Computed values

InGaSe2 [P4/mmm] by vdW-DF-C09 → DOS within ~0.2 eV of EF 0.417 states/eV per atom, mean Fermi velocity ⟨vF⟩ 7.692 10⁵ m/s
Co1 Ir1(11-20) [R-3m, No. 166], 8.0-Å-thick slab by GGA-PBE (remark: not the ground state) → surface energy σ 2.56 J/m2
Co4 Fe8 Ni1 Pd3 [Pmm2, No. 25] by PET-OMat-S (machine-learned potential) → bulk modulus K 106 GPa
akimotoite (MgSiO3) [R-3] by GGA-PBEsol → heat of formation -2.87 eV per atom [expt.: formation enthalpy -1486.6 kJ/mol (ilmenite, 298 K)]